DFT results

When a BiOCl/ZrS₃ van der Waals heterostructure is calculated with r2SCAN+rVV10, the binding energy Eb is 13.5 meV/Å², the d_int is 3.35 Å and the interfacial dipole shift is -0.0183 eV.
We ran r2SCAN+rVV10 on a LaOCl/arsenene van der Waals heterostructure and found that its binding energy Eb is 10.6 meV/Å², its d_int is 3.48 Å and its interfacial dipole shift is -0.0988 eV.
We ran r2SCAN+rVV10 on an antimonene/WSe₂ van der Waals heterostructure and found that its binding energy Eb is 13.8 meV/Å², its d_int is 3.71 Å and its interfacial dipole shift is 0.00328 eV.
We ran r2SCAN+rVV10 on a WSeS/MoTe₂ van der Waals heterostructure and found that its binding energy Eb is 17.3 meV/Å², its d_int is 3.64 Å and its interfacial dipole shift is 0.0724 eV.